Calculated properties

## Al1 Bi2 Cu1 Se5 [P3m1, No. 156]
PBE+D3(BJ) results
crystallographic density D_x: 7.013 g/cm^3
average distance from each atom to its closest neighbor: 2.662 angstrom
lattice parameter along the a axis: 3.968 angstrom
c: 15.69 angstrom
mean distance between the aluminum site and the 6 closest atoms: 2.668 angstrom

## Al1 Ga5 N6 [Cm, No. 8]
GFN1-xTB (tight binding) results
Debye temperature from elastic wave velocities: 458.9 K